DFT results

1. Nb2W2S5Se3 (P3m1), at 3 GPa: r2SCAN+D3(BJ) DOS near E_F (about ±0.4 eV) 0.428 states/eV per atom